DFT results

| Formula | Symmetry | Case | Functional | Remark | Result | experiment |
|---|---|---|---|---|---|---|
| CdCu2PbSe4 | P4mm | - | LDA | - | near-Fermi-level density of states (DOS, window half-width ≈ 0.2 eV) 0.460 states/eV per atom | - |
| cubic CZr | - | - | MACE-MPA-0 (machine-learned potential) | - | bulk modulus B 277 GPa | bulk modulus 223 GPa (rock salt, single crystal, from measured single-crystal elastic constants) |
| GaHgInSe4 | Aem2 | pressure: 0.5 GPa | HSE06@PBE | - | theoretical minimum direct band gap 1.131 eV | - |
| CaSe4Sr3 | Cmmm | (001) biaxial strain, ε = -0.8% | PBE | - | atomic volume 29.8 Å^3/atom | - |
| AlB2-type B2Cr | P6/mmm | - | PBEsol | - | cell length a 2.961 Å; lattice constant c 2.915 Å; crystal density 5.524 g cm⁻³; average nearest-neighbor distance 1.888 Å | a = 2.97, c = 3.07 Å (hexagonal), density 5.22 g/cm³ (pycnometry) |
| BiSb3Se3Te3 | R3m | (001) biaxial strain, ε = -1.5% | LDA | doubtful: the gap is so narrow that the bands may be crossed or inverted | theoretical E_gap 0.14 eV | - |
| monoclinic HfO2 | P21/c | - | PW91 | - | theoretical E_gap 4.02 eV | band gap 5.8 eV (monoclinic) |
| Ni3Ru5 | Pmm2 | (001) biaxial strain, ε = -1.2% | PET-OMat-S (machine-learned potential) | - | energy relative to the unstrained structure 5.636 meV per atom; average in-plane normal stress (+ tensile, − compressive) -5.998 GPa | - |
| FeKO7V2 | P2/c | - | PBE+U | - | magnetic moment 0.00 μB per atom | - |
| C3HfMoTa | P3m1 | [1-100]–[11-20] shear strain: +3% | PBEsol | - | theoretical E_gap 0.00 eV | - |
| AlB2N3 | Fmm2 | - | r2SCAN+rVV10 | - | average electron effective mass 0.64 m_0 | - |
| CaO2Zn | P-4m2 | - | HSE06@PBE | - | theoretical E_gap 3.59 eV | - |